Relaxed structures from a DFT study of an O vacancy near the interface of amorphous Y2O3 on amorphous SiO2

They can include metastable forms and reference structures, such as a clean host or a free molecule. Learned potentials proposed many of the starting structures, and made any amorphous part.

A periodic cell (O259Si70Y80, charge +2), relaxed in HSE06:
409
Lattice="11 11 0 -11 11 0 0 0 24.2653" pbc="T T T"
Y -9.829 11.928 0.03
Si 1.237 5.85 0.125
Si 1.193 16.851 0.174
Y -1.924 6.71 0.44
Y -2.018 17.665 0.44
O -0.626 2.258 0.536
O -0.225 5.265 0.521
O -4.017 7.554 0.517
Y 7.254 9.617 0.534
Y -3.683 9.66 0.466
O -0.584 13.309 0.535
O -0.29 16.296 0.526
O 1.284 7.403 0.622
Si -6.743 11.889 0.601
Si 4.257 11.899 0.632
O 6.901 7.518 0.662
O 1.309 18.381 0.725
O 2.399 5.151 1.013
O -5.298 11.329 0.991
O -2.26 11.272 1.008
O 8.649 11.273 0.983
O 2.3 16.034 1.019
O 5.611 11.233 1.147
Y 5.08 6.639 1.164
Y -5.816 6.728 1.17
O -5.518 15.538 1.225
O 5.526 15.613 1.228
O -1.859 8.586 1.486
O -1.892 19.563 1.455
O -3.061 3.081 1.699
O -7.176 8.361 1.723
O 3.811 8.364 1.683
O -7.72 12.563 1.736
O 3.237 12.642 1.684
O -3.066 14.045 1.706
O -10.237 11.067 1.927
O 0.798 11.096 1.884
Y -7.273 14.719 2.129
Y 3.763 14.771 2.11
Y -0.941 3.959 2.285
O -2.393 5.843 2.326
Y -0.936 14.976 2.296
O -2.406 16.821 2.358
O -4.21 9.621 2.567
O 6.857 9.642 2.657
Y -3.873 12.07 2.65
Y 7.128 12.1 2.661
Y 2.056 7.075 2.803
Y -0.836 10.013 2.786
Y 2.079 18.069 2.843
Y -0.881 20.966 2.793
O -5.45 13.655 3.109
O 5.555 13.697 3.109
Y -4.064 4.446 3.225
Y 7.614 7.706 3.178
Y -3.335 7.758 3.174
Y -4.084 15.411 3.214
O 5.861 6.424 3.279
O -5.098 6.478 3.294
Y -9.145 12.07 3.478
Y 1.856 12.104 3.456
O 0.457 2.846 3.564
O 3.284 5.212 3.644
Y 4.779 9.448 3.612
O 0.445 13.85 3.575
O 0.733 8.631 3.716
Y -6.204 9.427 3.69
O 3.313 16.224 3.657
O 0.718 19.615 3.732
O 0.504 5.76 3.803
O 0.51 16.733 3.794
O -2.134 11.517 3.95
O 8.866 11.514 3.956
O -2.201 3.81 4.356
O 3.364 7.936 4.446
O 3.295 10.761 4.397
O -2.207 14.825 4.37
O -7.637 7.928 4.5
O -1.956 8.791 4.474
O -7.712 10.746 4.458
O -4.947 11.341 4.482
O 6.044 11.379 4.489
O -1.974 19.756 4.457
O -8.049 13.554 4.862
O 2.952 13.558 4.869
Y 1.66 4.351 5.034
Y -0.541 7.231 4.994
Y 1.674 15.35 5.04
Y -0.567 18.191 4.969
Y -1.04 2.046 5.12
Y -1.043 13.051 5.113
Y 4.553 6.209 5.161
O -4.67 8.413 5.249
O 6.288 8.381 5.232
Y -5.917 13.177 5.181
Y 5.082 13.205 5.184
Y 4.575 17.207 5.19
O -10.351 11.369 5.299
O 0.661 11.374 5.276
Y -9.071 9.357 5.441
Y 1.966 9.38 5.419
Y 7.572 10.236 5.383
Y -3.397 10.273 5.426
O -5.002 15.304 5.374
O 6.025 15.328 5.392
O -1.806 6.241 6.422
O -1.867 17.284 6.418
Y -3.029 4.451 6.541
O 2.922 5.493 6.497
O 0.483 14.016 6.54
Y -3.054 15.46 6.507
O 2.967 16.454 6.519
O 0.489 3.01 6.564
O 0.689 7.935 6.643
O -2.761 13.126 6.578
O 8.288 13.159 6.62
O 0.693 18.832 6.621
Y -8.876 12.435 6.745
Y 2.123 12.454 6.754
O -6.682 12.505 7.169
O 4.32 12.528 7.175
O -6.785 8.163 7.412
O 4.18 8.192 7.396
Y -4.587 7.979 7.49
Y 6.355 7.97 7.47
O -8.838 10.371 7.524
O -4.359 10.443 7.466
O 2.169 10.395 7.519
O 6.659 10.438 7.454
O -4.346 16.851 7.943
O -4.283 5.862 7.993
Y 2.34 7.029 7.976
Y 2.356 18.01 7.971
Y 0.067 9.949 8.329
Y -1.023 6.706 8.403
O -2.029 8.842 8.402
Y -6.643 10.262 8.402
Y 4.359 10.288 8.406
Y -3.33 12.184 8.409
Y 7.696 12.179 8.423
Y -0.997 17.747 8.367
O -1.967 19.914 8.431
Y 0.071 21.005 8.389
O -1.902 4.471 8.636
Y -0.087 14.247 8.629
O -1.929 15.476 8.575
Y -0.042 3.241 8.671
O 0.848 16.328 8.734
O 0.868 5.328 8.773
Y -6.704 13.857 8.847
O 2.126 2.168 8.942
O -1.092 12.126 8.911
O 2.133 13.209 8.939
Y 4.313 13.872 8.864
O -1.067 1.147 8.982
O 0.584 8.105 9.21
O 0.624 19.126 9.188
O -4.482 13.889 9.39
O 6.543 13.887 9.404
O -5.097 8.717 9.535
O 5.892 8.73 9.524
Y -3.718 15.955 9.8
Y -3.711 4.94 9.86
O -6.388 12.056 9.921
O 4.627 12.064 9.917
O 2.808 7.008 10.265
Y -3.137 9.068 10.322
Y 7.86 9.089 10.303
O 0.719 10.636 10.34
O -2.354 17.858 10.338
O 2.803 17.959 10.28
O -2.331 6.832 10.389
O -7.732 9.704 10.35
O 3.263 9.731 10.357
O -10.266 10.63 10.4
O -3.24 11.238 10.482
O 7.773 11.259 10.51
O 3.657 4.143 10.604
Y 1.694 5.222 10.726
O 3.652 15.104 10.674
Y 1.663 16.177 10.693
Y 2.569 11.798 10.834
Y -8.418 11.768 10.857
O 0.153 14.386 10.926
O 0.285 3.419 11.029
O 5.571 5.959 11.044
O -5.461 5.934 11.115
Y -6.394 8.01 11.133
Y 4.595 8.042 11.144
Y 1.356 8.623 11.107
Y -1.084 11.742 11.081
Y 1.367 19.584 11.105
Y 9.926 11.742 11.152
Y -4.816 12.605 11.466
Y 6.192 12.595 11.5
O 0.014 17.489 11.504
O 0.051 6.487 11.57
O -1.239 9.473 11.643
Si 4.708 4.757 11.706
Si -1.537 6.369 11.737
Si -1.572 17.394 11.694
O -1.242 20.479 11.651
Si 4.697 15.716 11.789
O -2.187 4.875 11.94
O -2.247 15.91 11.898
O -2.701 13.309 12.071
O 8.383 13.284 12.188
O -5.339 14.591 12.202
O 5.725 14.582 12.223
O -4.513 9.003 12.415
O 6.425 9.064 12.409
O 0.864 12.442 12.4
O 0.909 1.427 12.476
O 4.152 11.951 12.548
Si 0.479 13.985 12.471
Si 0.591 2.985 12.572
O -6.805 11.892 12.584
O 3.71 5.525 12.838
O -7.919 8.361 12.798
O 3.036 8.379 12.816
Si -2.273 14.6 12.902
O 1.64 15.05 12.928
O -2.039 18.343 12.947
Si -2.172 3.595 12.981
O -2.009 7.319 12.984
O 3.722 16.39 12.992
O 1.797 3.966 13.123
Si -1.403 8.826 13.104
Si -1.45 19.852 13.116
O -0.771 14.324 13.436
O -0.658 3.378 13.533
O 0.124 8.653 13.664
Si -4.044 9.649 13.813
Si 6.89 9.736 13.796
O 0.035 19.709 13.775
Si 2.531 5.196 13.888
O -2.406 9.786 13.928
O 8.533 9.844 13.89
O -4.695 11.187 13.913
O 6.239 11.276 13.89
Si 2.38 16.164 13.865
Si -6.336 11.381 14.004
Si 4.577 11.489 14.004
O 1.357 17.427 14.026
O 1.405 6.33 14.202
O -3.159 15.021 14.178
O -3.013 4.068 14.269
Si -7.527 8.551 14.328
Si 3.449 8.622 14.336
O 4.082 10.068 14.536
O -6.878 9.994 14.566
Si 0.882 7.763 14.802
Si 0.862 18.764 14.815
O -6.515 7.402 14.893
O 4.464 7.482 14.907
O 4.041 12.513 15.143
O -4.17 17.328 15.105
O -4.397 8.831 15.173
O 6.563 8.936 15.175
O -6.833 12.411 15.193
O 3.175 4.835 15.341
O -4.138 6.24 15.35
O 2.154 8.577 15.312
O 2.168 19.554 15.289
O 2.59 15.675 15.379
Si -3.672 15.847 15.44
Si -3.636 4.743 15.557
Si 5.907 7.538 15.633
Si -5.11 7.484 15.69
O -0.124 7.634 16.044
O 6.108 14.841 16.012
O -4.966 15.066 16.047
O -0.044 15.209 15.979
O -0.023 18.537 16.134
O 1.92 2.701 16.157
Si -7.854 12.652 16.373
O 1.798 13.481 16.393
Si 1.512 15.064 16.42
Si 3.196 12.701 16.504
Si 2.711 4.045 16.628
O -2.514 15.89 16.576
O -1.759 2.156 16.736
O -2.478 4.722 16.766
O -1.869 13.367 16.792
Si -1.305 14.877 16.94
O -4.41 12.74 17.228
O -6.979 13.989 17.181
O 5.771 7.415 17.266
O -5.374 7.477 17.305
O 2.8 11.346 17.269
O -8.359 11.476 17.297
Si 5.695 14.018 17.312
Si -5.246 14.131 17.294
O 6.64 12.645 17.361
O 4.156 13.662 17.395
Si -1.659 3.582 17.514
Si -0.438 7.881 17.601
O -1.84 19.622 17.641
O -1.946 8.437 17.71
Si -0.387 18.913 17.657
O 2.039 4.936 17.759
Si 8.177 12.467 17.759
Si -2.848 12.573 17.798
O 1.629 15.826 17.85
O -6.853 9.515 17.948
O 4.158 9.287 17.951
O -2.237 11.099 17.976
O 6.78 9.634 18.1
O -4.265 9.664 18.079
O -0.263 3.891 18.184
O -0.227 6.422 18.257
Si 5.552 8.609 18.35
Si -5.523 8.704 18.35
O 0.494 8.894 18.439
O 8.751 11.155 18.405
O 0.598 19.925 18.45
Si -2.719 9.64 18.466
Si 3.419 10.591 18.541
O -0.779 15.05 18.472
O -0.383 17.552 18.486
Si 0.659 5.153 18.633
Si 8.299 9.595 18.579
Si -7.657 10.745 18.578
O 6.069 14.934 18.608
O -4.955 14.84 18.701
O -2.596 2.862 18.819
Si 0.353 16.157 18.822
O 4.489 11.609 19.194
O -6.719 11.936 19.16
O -2.886 13.296 19.242
O 2.376 10.104 19.669
O -8.628 10.198 19.732
Si 7.058 14.404 19.752
O 5.578 8.348 19.948
O -5.534 8.41 19.936
Si 1.072 9.194 19.931
Si -4.024 14.221 19.91
Si 1.117 20.191 19.968
O 8.464 9.163 20.116
O -2.552 9.389 20.058
O 0.991 5.198 20.189
O 0.84 16.226 20.342
O 6.477 13.056 20.361
Si 5.178 12.073 20.57
O -3.379 4.524 20.707
O 1.306 7.784 20.714
Si -6.188 12.21 20.678
O 1.428 18.797 20.733
O 0.041 10.064 20.824
O -5.003 13.299 20.782
O -3.365 15.384 20.771
O 0.035 21.01 20.855
O 3.289 6.106 20.998
O -5.59 10.815 21.149
O 3.26 16.956 21.092
Si 1.7 6.277 21.2
O 5.791 10.754 21.214
O -2.688 7.008 21.275
Si 1.684 17.263 21.26
Si -2.759 8.616 21.445
Si -5.643 9.212 21.374
Si 5.474 9.164 21.384
O 4.09 12.872 21.413
O -2.624 17.83 21.389
Si 8.283 8.428 21.525
O -7.412 12.824 21.507
O 5.842 6.07 21.647
O -5.161 6.192 21.675
Si -3.615 5.759 21.766
Si -3.622 16.604 21.801
Si 4.338 5.812 22.201
O -6.863 8.798 22.233
O 6.873 8.807 22.239
O 4.16 8.917 22.166
O -4.168 9.02 22.152
Si 4.37 16.795 22.26
Si -0.32 10.073 22.414
Si -0.336 21.004 22.446
O -6.717 15.206 22.496
O 4.557 15.182 22.544
O -1.626 9.04 22.554
O -1.58 19.91 22.594
O 1.287 5.948 22.716
Si 3.793 13.747 22.743
Si -7.451 13.795 22.816
O 1.26 17.047 22.79
O 10.154 11.441 23.018
O -0.779 11.513 23.014
O -3.174 5.269 23.221
O 2.309 13.647 23.219
O 0.982 9.783 23.262
O -2.967 12.884 23.322
O 8.017 12.942 23.297
O -3.28 16.174 23.305
O 0.966 20.754 23.306
O 2.136 2.736 23.481
O 4.005 6.663 23.502
O 3.993 17.581 23.588
Y 2.862 8.75 23.916
O -6.318 13.187 23.886
O 4.811 13.158 23.935
Y -8.159 8.709 23.971
O -7.725 10.892 24.107
O 3.291 10.922 24.094
Si 9.221 12.348 24.142
Y 6.827 14.474 24.143
Y 1.229 11.995 24.25
Si -1.726 12.368 24.163
Y -4.232 14.35 24.159

A periodic cell (O259Si70Y80, charge +1, net moment 1 μB), relaxed in HSE06:
409
Lattice="11 11 0 -11 11 0 0 0 24.2653" pbc="T T T"
Y -9.819 11.936 0.021
Y 1.207 11.979 0.009
Si 1.224 5.857 0.13
Si 1.206 16.883 0.172
Y -1.941 6.702 0.441
Y -1.994 17.677 0.429
O -0.617 2.263 0.547
O -0.24 5.27 0.519
Y 7.266 9.63 0.507
Y -3.692 9.661 0.478
O -0.6 13.308 0.549
O -0.264 16.298 0.529
O 1.278 7.404 0.642
O 6.918 7.53 0.648
O -4.037 7.565 0.6
Si -6.739 11.895 0.607
Si 4.255 11.893 0.636
O 1.286 18.419 0.713
O 2.37 5.142 1.026
O -5.307 11.316 1.011
O -2.275 11.278 1.014
O 8.676 11.264 1.007
O 2.338 16.125 1.048
O 5.634 11.246 1.106
Y -5.847 6.699 1.159
Y 5.097 6.66 1.159
O -5.513 15.555 1.218
O 5.518 15.589 1.225
O -1.86 8.589 1.475
O -1.884 19.568 1.454
O -3.067 3.075 1.696
O -7.175 8.361 1.716
O 3.808 8.363 1.693
O -7.719 12.573 1.738
O 3.259 12.606 1.731
O -3.071 14.056 1.7
O -10.229 11.07 1.919
O 0.784 11.093 1.907
Y 3.728 3.731 2.11
Y 3.754 14.753 2.097
Y -0.944 3.957 2.28
O -2.386 5.841 2.341
Y -0.936 14.976 2.295
O -2.4 16.825 2.345
O -4.189 9.649 2.596
O 6.841 9.641 2.638
Y -3.876 12.078 2.654
Y 7.124 12.094 2.655
Y 2.057 7.067 2.805
Y -0.852 10.002 2.792
Y 2.078 18.061 2.829
Y -0.877 20.975 2.784
O -5.454 13.668 3.106
O 5.55 13.689 3.114
Y -4.07 4.436 3.217
Y -3.357 7.747 3.152
Y 7.62 7.717 3.159
Y -4.084 15.419 3.207
O 5.865 6.434 3.277
O -5.111 6.462 3.286
Y -9.146 12.074 3.473
Y 1.855 12.09 3.474
O 0.454 2.845 3.565
O 3.29 5.203 3.647
Y 4.778 9.438 3.629
O 0.448 13.847 3.575
O 0.725 8.622 3.721
Y -6.213 9.425 3.669
O 3.312 16.201 3.659
O 0.718 19.613 3.725
O 0.507 5.749 3.8
O 0.509 16.73 3.793
O -2.138 11.517 3.959
O 8.863 11.514 3.954
O -2.204 3.808 4.358
O -7.716 10.74 4.441
O 3.288 10.745 4.42
O -2.208 14.822 4.362
O -7.64 7.921 4.487
O 3.359 7.925 4.455
O -1.969 8.774 4.462
O -4.957 11.355 4.486
O 6.04 11.371 4.486
O -1.976 19.76 4.45
O -8.056 13.548 4.87
O 2.946 13.546 4.885
Y 1.661 4.347 5.034
Y -0.557 7.213 4.978
Y 1.675 15.345 5.04
Y -0.566 18.195 4.962
Y -1.043 2.045 5.117
Y -1.044 13.05 5.115
Y 4.556 6.201 5.162
O -4.691 8.402 5.242
O 6.288 8.386 5.23
Y -5.923 13.186 5.177
Y 5.079 13.197 5.185
Y 4.572 17.199 5.179
O -10.351 11.366 5.296
O 0.651 11.365 5.292
Y -9.069 9.354 5.431
Y 1.953 9.361 5.428
Y 7.575 10.24 5.383
Y -3.412 10.254 5.404
O -4.999 15.307 5.372
O 6.019 15.319 5.391
O -1.824 6.244 6.416
O -1.863 17.282 6.412
Y -3.037 4.446 6.537
O 2.936 5.475 6.505
O 0.483 14.013 6.543
Y -3.052 15.462 6.505
O 2.962 16.457 6.516
O 0.485 3.011 6.563
O 0.684 7.89 6.636
O -2.743 13.149 6.594
O 8.278 13.143 6.605
O 0.689 18.839 6.617
Y -8.88 12.435 6.745
Y 2.119 12.443 6.76
O -6.683 12.505 7.167
O 4.316 12.51 7.178
O -6.795 8.168 7.408
O 4.179 8.188 7.394
Y -4.604 7.974 7.482
Y 6.354 7.973 7.465
O -8.839 10.371 7.516
O -4.353 10.442 7.454
O 2.163 10.38 7.523
O 6.652 10.431 7.45
O -4.347 16.853 7.94
O -4.294 5.862 7.982
Y 2.343 7.019 7.978
Y 2.352 18.012 7.968
Y 0.065 9.962 8.346
Y -1.013 6.717 8.385
O -2.011 8.86 8.399
Y -6.646 10.267 8.397
Y 4.354 10.283 8.408
Y -3.327 12.18 8.405
Y 7.691 12.175 8.415
Y -1 17.746 8.363
O -1.972 19.909 8.418
Y 0.07 21.001 8.375
O -1.901 4.473 8.621
Y -0.089 14.248 8.631
O -1.928 15.485 8.577
Y -0.045 3.245 8.671
O 0.846 16.33 8.73
O 0.873 5.327 8.774
Y -6.704 13.859 8.843
O 2.127 2.17 8.938
O -1.089 12.127 8.921
O 2.128 13.195 8.941
Y 4.313 13.866 8.858
O -1.069 1.146 8.97
O 0.596 8.111 9.206
O 0.619 19.127 9.183
O -4.481 13.889 9.385
O 6.541 13.889 9.352
O -5.101 8.727 9.525
O 5.89 8.724 9.52
Y -3.713 4.932 9.847
Y -3.722 15.955 9.797
O -6.388 12.058 9.918
O 4.627 12.062 9.922
O 2.813 7.003 10.267
Y -3.139 9.069 10.312
Y 7.858 9.081 10.297
O -7.734 9.713 10.342
O -2.362 17.858 10.329
O 2.796 17.971 10.278
O -2.328 6.846 10.361
O 3.267 9.73 10.364
O -10.264 10.636 10.384
O 0.722 10.636 10.355
O -3.241 11.241 10.48
O 7.767 11.243 10.495
O 3.656 4.132 10.611
O 3.639 15.126 10.637
Y 1.697 5.218 10.731
Y 1.656 16.189 10.692
Y 2.569 11.799 10.846
Y -8.421 11.774 10.853
O 0.155 14.399 10.927
O 0.29 3.421 11.021
O 5.566 5.949 11.057
O -5.464 5.95 11.085
Y -6.398 8.022 11.13
Y 4.602 8.038 11.149
Y 1.366 8.617 11.11
Y -1.085 11.741 11.092
Y 9.92 11.733 11.138
Y 1.36 19.592 11.102
Y -4.816 12.599 11.465
Y 6.186 12.574 11.502
O 0.005 17.494 11.497
O 0.054 6.494 11.551
O -1.244 9.473 11.636
O -1.224 20.463 11.631
Si 4.703 4.746 11.719
Si -1.535 6.375 11.707
Si 4.691 15.729 11.749
Si -1.58 17.396 11.687
O -2.18 4.877 11.876
O -2.255 15.911 11.885
O -2.701 13.309 12.08
O 8.375 13.287 12.099
O 5.72 14.583 12.142
O -5.34 14.58 12.208
O -4.511 8.999 12.401
O 6.431 9.057 12.398
O 0.848 12.451 12.402
O 0.893 1.426 12.469
Si 0.477 13.997 12.473
Si 0.57 2.983 12.568
O -6.806 11.889 12.577
O 4.137 11.969 12.56
O -7.922 8.382 12.793
O 3.064 8.37 12.823
Si -2.209 3.593 12.916
O 3.698 5.5 12.852
Si -2.278 14.609 12.902
O 1.648 15.05 12.93
O -2.046 18.345 12.939
O -2.006 7.312 12.963
O 3.723 16.398 12.959
O 1.765 3.964 13.139
Si -1.4 8.818 13.095
Si -1.445 19.85 13.102
O -0.773 14.348 13.435
O -0.707 3.363 13.498
O 0.13 8.653 13.651
Si -4.043 9.639 13.803
Si 6.899 9.746 13.78
O 6.246 11.284 13.842
O 0.032 19.703 13.773
Si 2.513 5.189 13.905
O -2.405 9.775 13.921
O 8.542 9.86 13.852
O -4.692 11.181 13.892
Si 2.393 16.174 13.854
Si -6.331 11.383 13.998
Si 4.588 11.505 14.012
O 1.362 17.432 14.006
O -3.124 4.052 14.14
O 1.402 6.341 14.195
O -3.163 15.047 14.171
Si -7.531 8.561 14.327
Si 3.474 8.625 14.345
O 4.097 10.078 14.534
O -6.887 10.006 14.57
Si 0.889 7.774 14.803
Si 0.86 18.758 14.813
O -6.522 7.407 14.88
O 4.494 7.496 14.934
O -4.407 8.828 15.159
O 6.585 8.957 15.165
O -6.799 12.429 15.18
O 4.098 12.531 15.16
O -4.128 17.353 15.156
O -4.144 6.234 15.286
O 2.167 8.582 15.305
O 2.162 19.557 15.285
O 3.152 4.838 15.361
O 2.627 15.713 15.369
Si -3.599 4.739 15.501
Si -3.637 15.862 15.457
Si -5.105 7.464 15.668
Si 5.939 7.569 15.664
O -0.117 7.671 16.043
O 0.026 15.155 15.98
O 6.175 14.86 16.053
O -4.933 15.084 16.062
O -0.02 18.509 16.13
O 1.942 2.684 16.163
Si -7.817 12.656 16.368
Si 1.585 15.093 16.442
O -2.338 4.725 16.544
O 1.951 13.538 16.492
Si 3.342 12.737 16.572
O -2.449 15.866 16.563
Si -1.062 3.715 16.746
Si 2.696 4.044 16.654
O -1.605 2.187 16.801
O -1.834 13.342 16.798
Si -1.246 14.844 16.933
O -4.39 12.755 17.242
O -6.958 13.991 17.18
O -5.361 7.46 17.285
O 5.81 7.473 17.296
O 2.874 11.378 17.296
O -8.312 11.459 17.268
Si -5.232 14.144 17.301
O 6.876 12.669 17.387
Si 5.916 13.997 17.375
O 4.363 13.62 17.455
Si -0.414 7.901 17.609
Si -0.417 18.889 17.649
O -1.889 19.539 17.627
O -1.928 8.445 17.72
O 2.051 4.912 17.808
Si -2.83 12.58 17.817
O 1.665 15.899 17.849
O -6.837 9.491 17.946
Si 8.41 12.577 17.934
O 4.178 9.313 17.996
O -2.241 11.103 18.026
O -4.255 9.646 18.076
O 6.807 9.704 18.117
O -0.323 3.926 18.201
O -0.15 6.469 18.274
Si -5.507 8.677 18.34
O 8.938 11.1 18.269
Si 5.595 8.675 18.379
O 0.496 8.945 18.438
O 0.555 19.919 18.438
Si -2.714 9.629 18.484
Si 8.349 9.635 18.532
O -0.717 15.022 18.464
O -0.393 17.535 18.491
Si 3.439 10.617 18.588
Si -7.641 10.728 18.561
Si 0.63 5.13 18.659
O -4.953 14.857 18.708
O 6.321 14.892 18.663
Si 0.377 16.163 18.823
O -6.71 11.918 19.158
O -2.862 13.338 19.243
O 4.481 11.626 19.284
O 8.452 13.474 19.286
O 2.374 10.122 19.694
O -8.634 10.186 19.695
O -5.518 8.389 19.931
Si 1.07 9.208 19.936
Si -4.018 14.24 19.912
Si 7.183 14.277 19.891
Si 1.098 20.2 19.944
O 5.614 8.421 19.982
O 8.494 9.202 20.09
O -2.565 9.36 20.077
O 0.976 5.196 20.217
O 0.85 16.227 20.349
O 1.305 7.796 20.716
Si 5.054 12.131 20.701
Si -6.162 12.195 20.669
O 6.221 13.24 20.657
O 1.402 18.808 20.721
O -3.3 4.458 20.834
O 0.031 10.067 20.838
O -4.985 13.293 20.769
O -3.379 15.406 20.782
O 0.05 21.042 20.847
O 3.279 6.109 21.014
O -5.543 10.805 21.129
O 3.264 16.998 21.065
Si 1.686 6.283 21.202
Si 1.688 17.284 21.25
O -2.675 6.985 21.332
O 5.708 10.82 21.344
Si -5.636 9.203 21.361
Si 5.484 9.213 21.425
O -2.639 17.864 21.366
Si 8.3 8.469 21.492
Si -2.765 8.59 21.466
O -7.379 12.801 21.516
O 3.836 12.799 21.508
O -5.151 6.146 21.67
O 5.835 6.102 21.671
Si -3.6 5.717 21.795
Si -3.625 16.641 21.799
Si 4.331 5.816 22.21
O -6.881 8.829 22.202
O 4.195 8.871 22.22
O 6.912 8.872 22.244
O -4.179 8.99 22.171
Si 4.366 16.792 22.234
Si -0.332 10.07 22.424
Si -0.32 21.018 22.433
O -6.69 15.2 22.483
O 4.465 15.18 22.539
O -1.639 9.043 22.573
O -1.552 19.913 22.575
O 1.278 5.973 22.727
Si -7.425 13.79 22.81
Si 3.695 13.765 22.799
O 1.281 17.063 22.788
O 10.167 11.444 23.033
O -0.789 11.513 23.027
O -3.216 5.295 23.298
O 0.969 9.779 23.278
O -2.976 12.891 23.324
O 8.015 12.913 23.325
O -3.26 16.205 23.299
O 0.985 20.772 23.291
O 2.248 13.722 23.394
O 2.161 2.738 23.476
O 3.981 6.631 23.53
O 4.006 17.607 23.555
Y 2.853 8.745 23.924
O -6.3 13.193 23.898
Y -8.153 8.721 23.954
O 4.767 13.177 23.951
O -7.718 10.901 24.108
O 3.274 10.921 24.11
Y -4.222 14.38 24.148
Y 6.811 14.449 24.123
Si 9.233 12.343 24.16
Si -1.74 12.371 24.169
